DFT results

Task: estimate the PBEsol0 result for SnCdO₂ (space group P2₁/m, No. 11) (on the lattice of SnZnO2).
Answer: calculated band gap 1.20 eV

Task: estimate the PET-MAD-S 1.6 (machine-learned potential) result for Zn6SSe5 (space group P3m1).
Answer: formation energy -0.89 eV per atom

Experiment gives Na2Te (Fm-3m) a density of 2.9 g/cm³.
Q: What does LDA give for Na₂Te (space group P6₃/mmc, No. 194)?
A: The density is 3.756 g/cm³, the mean distance to the nearest neighbour is 3.095 Å, the lattice constant a is 5.096 Å, the lattice constant c is 6.823 Å and the mean distance from the Na site to its first shell of neighbours is 3.348 Å.

Task: estimate the PBEsol result for HfNbO₄ (space group P4̄m2, No. 115) (+2% uniaxial strain along [001]).
Answer: volume 10.7 Å³ per atom